DFT results

[rVV10] NbW2S4Te2 (space group Cm, #8), sheet, 1 layer: density of states within about 0.2 eV of the Fermi level = 0.428 states/eV per atom
[HSE06] Sr3PbTe4 (110) (space group P4/mmm, #123), 13.1 Å film: electron affinity = 2.72 eV
[r2SCAN] TaNbO5 (space group Pmc21, #26): energy of mixing from Ta2O5 and Nb2O5 in the Pbam structure = 1.417 meV/atom
[LDA] Sn3Ge2Si (100) (space group I-4m2, #119), 6.5 Å film, hydrogen-capped (remark: doubtful: it includes the strain energy of another functional's geometry): surface energy relative to the bulk and H2 molecules = 0.220 J/m²
[SG4] MoPdSe4 (space group P21/c): density of states within about 0.4 eV of the Fermi level = 0.562 states/eV per atom
[r2SCAN] In3Ga2As4Sb (11-20) (space group R3m, #160), 8.5 Å film: electron affinity = 3.87 eV
[LDA] HfNbTi2O8 (space group Pmm2, #25), nitrogen replacing oxygen (site 8 of 8), 1 in 16 (remark: doubtful: it includes the strain energy of another functional's geometry): substitution energy = 2.85 eV
[r2SCAN] Ta2Fe3Co (space group R-3m, #166), neutral antisite cobalt on the iron sublattice, 24-atom cell: mean outward shift of the defect site's first shell of neighbours = -0.004 Å, largest shift of a host atom = 0.017 Å
[HSE12s] Zr2CoS4 (010) (space group Cm, #8), 7.2 Å film: largest spin moment on one atom = 1.937 μB
[AK13] Sn2Ge2SeSTe2 (space group Pm): computed band gap = 0.94 eV
[r²SCAN+SOC] ScAgZn2 (space group F-43m), (110) surface, 4.5 Å film (remark: doubtful: it includes the strain energy of another functional's geometry): surface energy = 1.15 J/m2
[HISS] Fe3N2 (001) (space group Pnma, #62), 22.0 Å film: computed band gap = 0.00 eV